DFT results

| Crystal | System | Functional | Bond length C-C (the shortest at the defect) [Å] |
|---|---|---|---|
| 4H-carborundum | C(Si)–Ga(Si) pair, 4H polytype, charge 0, Cs symmetry | HSE06 at r²SCAN's lattice | 1.601 |